Computed values

We ran BLYP on BaHfSi₃O₉ in P-6c2, #188 (-0.8% (0001) biaxial strain) and found that its theoretical min. direct gap is 5.216 eV. We ran HSE06 on a two-dimensional structure of BiCl₃ (at the lattice parameters of YCl₃) and found that its theoretical min. direct gap is 4.479 eV. When Sr2TiSnO6 in I4/m is calculated with PBE0, the theoretical min. direct gap is 5.371 eV. We ran PBEsol on 8H-SiC (+1% (0001) biaxial strain) and found that its theoretical min. direct gap is 2.749 eV. Measurements on unstrained SiC (cubic, F-43m) find a smallest direct gap of 6.0 eV (300 K). We ran PBE+D3(BJ) on ordered MoS₁.₂₅Se₀.₇₅ in Pm, #6 (Pm ordered phase, 25% dissimilar pairs) and found that its theoretical min. direct gap is 1.214 eV. When In₂Al₃NP₄ in Cm, #8 (-2% (010) biaxial strain) is calculated with SCAN, the theoretical min. direct gap is 1.366 eV. When NaAsF6 in Fm-3m is calculated with GLLB-SC, the theoretical min. direct gap is 9.421 eV. We ran r2SCAN on LaLuSi₂O₇ in C2, #5 (shear strain of +4.5% between the [100] and [010] directions) and found that its theoretical min. direct gap is 5.275 eV. When Ga2PAs in Pmc21 is calculated with PBE, the theoretical min. direct gap is 0.823 eV. Experimentally, GaP0.5As0.5 (alloy, F-43m) has a smallest direct gap of 2.04 eV (polycrystal, 1e+17 carriers per cm³, 300 K, electroreflectance). We ran AM05 on Ga5ScN6 in R3 (on the lattice of Ga5AlN6) and found that its theoretical min. direct gap is 2.737 eV. We ran HSE06@PBE on a sheet of W2Se3S (+1.2% biaxial strain in its plane) and found that its theoretical min. direct gap is 2.003 eV. We ran GW (G0W0@PBE) on α-GeTe in R3m (+1% biaxial strain in the (0001) plane) and found that its theoretical min. direct gap is 0.514 eV.